First-principles data

near-interfacial S atom occupying one C site in a stack of SiO2 on the polar planes of 4H-SiC, 1.2 Å into the 4H-SiC from interface 1, the Si face, (0001), of 4H-SiC against SiO2, at a site bonded to 4 Si
functional: r2SCAN
remark: one site in one model; the same calculation in HSE06 missed its lab check
transition level above valence band of 4H-SiC (+2/0): 2.12 eV

carbon interstitial (C_i) in the vicinity of the Al2O3–4H-SiC(0001) interface, 1.7 Å into the 4H-SiC from interface 2, the C face, (000-1), of 4H-SiC against Al2O3, bonded to 2 C at charge +2, bonded to 2 C + 1 Si at charge -2
functional: HSE06
remark: one site in one model; includes a wider rearrangement of the stack; the defect moves or rebonds away from this site; not converged with the cell's size; this method missed its lab check
transition level above valence band of 4H-SiC (+2/0): 1.11 eV
transition level below conduction band of 4H-SiC (+2/0): 2.02 eV
transition level above valence band of amorphous Al2O3 (+2/0): 3.59 eV
transition level below conduction band of amorphous Al2O3 (+2/0): 1.84 eV
transition level above valence band of 4H-SiC (0/-1): 1.66 eV
transition level below conduction band of 4H-SiC (0/-1): 1.47 eV